GeBi2Te4/PtS2 vdW heterojunction by HSE06 with a spin-orbit shift -> computed bandgap of the bottom layer 2.621 eV, computed bandgap of the top layer 0.532 eV
MoTeSe/PbI2 vdW heterojunction by HSE06 with a spin-orbit shift -> computed bandgap of the bottom layer 2.450 eV, computed bandgap of the top layer 1.592 eV
InSe/PbBi2Te4 vdW heterojunction by HSE06 with a spin-orbit shift -> computed bandgap of the bottom layer 0.449 eV, computed bandgap of the top layer 2.388 eV
BiBrTe/WSe2 vdW heterojunction by HSE06 with a spin-orbit shift -> computed bandgap of the bottom layer 1.720 eV, computed bandgap of the top layer 1.226 eV
PbI2/PtO2 vdW heterojunction by HSE06 with a spin-orbit shift -> computed bandgap of the bottom layer 3.463 eV, computed bandgap of the top layer 2.450 eV
ZrNBr/BiClTe vdW heterojunction by HSE06 with a spin-orbit shift -> computed bandgap of the bottom layer 1.337 eV, computed bandgap of the top layer 2.579 eV
PbFI on GeH by HSE06 with a spin-orbit shift -> computed bandgap of the bottom layer 1.952 eV, computed bandgap of the top layer 2.692 eV
MoSe2/BiTeCl vdW heterojunction by HSE06 with a spin-orbit shift (remark: unreliable, as it has next to no gap) -> computed bandgap of the bottom layer 1.337 eV, computed bandgap of the top layer 1.795 eV
BiBrTe/BiOBr vdW heterojunction by HSE06 with a spin-orbit shift -> computed bandgap of the bottom layer 3.008 eV, computed bandgap of the top layer 1.226 eV
W0.25Mo0.75Te2/PbI2 vdW heterojunction by HSE06 with a spin-orbit shift -> computed bandgap of the bottom layer 2.450 eV, computed bandgap of the top layer 1.328 eV
SnSe2/BiTeI vdW heterojunction by HSE06 with a spin-orbit shift -> computed bandgap of the bottom layer 0.974 eV, computed bandgap of the top layer 1.452 eV
SnS2/Bi2Te2Se vdW heterojunction by HSE06 with a spin-orbit shift -> computed bandgap of the bottom layer 0.506 eV, computed bandgap of the top layer 2.457 eV